First-principles data

Formula & Space group & Functional & Remark & Result \\
\hline
tantalum platinum silicide TaPtSi & Pnma, #62 & DFT-r2SCAN & - & 5d-projected electron count per Ta site in the occupied bands 4.2; occupied Ta 5d band center relative to the Fermi level -3.06 eV; 5d-projected electron count per Pt site in the occupied bands 8.9; occupied Pt 5d band center relative to the Fermi level -5.12 eV; 3p-projected electron count per Si site in the occupied bands 3.0; occupied Si 3p band center relative to the Fermi level -5.13 eV \\
Nb-Pt-Ga compound Nb$_{2}$Pt$_{9}$Ga & P4/mmm, #123 & DFT-r2SCAN & - & Nb 4d projected DOS at the Fermi level (states/eV per Nb atom) 1.92; Pt 5d projected DOS at the Fermi level (states/eV per Pt atom) 0.32; Ga 4s projected DOS at the Fermi level (states/eV per Ga atom) 0.025; Ga 4p projected DOS at the Fermi level (states/eV per Ga atom) 0.43 \\
Ge1 Rb1 Se5 Ta1 & P$\bar{1}$, #2 & r2SCAN+rVV10 & - & mean net atomic charge of Rb from Bader analysis 0.84 e; mean net atomic charge of Ge from Bader analysis 1.00 e; mean net atomic charge of Ta from Bader analysis 1.95 e; mean net atomic charge of Se from Bader analysis -0.76 e \\
Na2LiMnH6 & Fm-3m & DFT-r2SCAN & - & magnitude of e²qQ/h at the Li site 0.0050 MHz; Li NQR frequency ν$_{NQR}$ (highest line) 0.0025 MHz; EFG V$_{zz}$ (Mn) 13.7 ×10²¹ V/m²; quadrupole asymmetry parameter for manganese 0.00; magnitude of e²qQ/h at the Mn site 109 MHz; Mn NQR frequency ν$_{NQR}$ (highest line) 32.8 MHz \\
Mo-Ni-Sn compound MoNi$_{9}$Sn$_{2}$ & P4/mmm, #123 & DFT-r2SCAN & - & (ρλ)_max (worst transport axis) 21.3 ×10⁻¹⁶ Ω m²; spin polarization P of the electric current 31 % \\
Co1 Eu1 O1 S1 & P6$_{3}$mc, #186 & DFT-r2SCAN & - & volume 17.2 A^3/atom \\
rubidium scandium indium chloride RbScIn$_{2}$Cl$_{6}$ & R$\bar{3}$, #148 & r2SCAN+rVV10 & - & formation energy -1.87 eV per atom \\
holmium bismuth oxide Ho$_{6}$BiO$_{12}$ & R$\bar{3}$, #148 & DFT-HSE06 & 4f levels left out & computed bandgap energy 0.00 eV \\
Rh-Pd-Ag compound RhPd$_{2}$Ag & R$\bar{3}$m, #166 & DFT-r2SCAN & - & σ$_{abs}$/V for a small spherical nanoparticle in water at λ = 400–700 nm 15 μm²/μm³; σ$_{abs}$/V for a small spherical nanoparticle in water at λ = 700–1350 nm 3.4 μm²/μm³ \\
W-Fe-Ni compound WFeNi$_{2}$ & I4/mmm, #139 & DFT-r2SCAN & - & imaginary part of the dielectric constant due to interband transitions at 3 eV 29; imaginary part of the dielectric constant due to interband transitions at 5 eV 10 \\
potassium terbium copper sulfide KTb$_{2}$CuS$_{4}$ & Cmcm, #63 & GW (G0W0 from r2SCAN) & - & renormalisation factor Z at the valence-band maximum 0.72; CBM quasiparticle weight Z 0.79 \\
Tm2Ni2In & Cmmm & DFT-r2SCAN & - & (ρλ)_max (worst transport axis) 30.4 ×10⁻¹⁶ Ω m² \\